{"compound": "amorphous SiO2 surface bearing 4.1 OH groups per nm²", "system": "H2O adsorbed on a full inhibitor layer of acetic acid (bound by AcOH + OH* → C2H3O2* + H2O; 3.4 per nm²), 1.45 nm² supercell, gas pressure 10 Pa", "method": "transition-state theory on r2SCAN+rVV10", "remark": "this method missed its lab check on layers' densities and losses; one patch of a glass that a learned potential made; the slab has a lower form", "base-10 logarithm of the equilibrium fractional coverage of the intact adsorbate at 250 °C, without reactions": -6.5}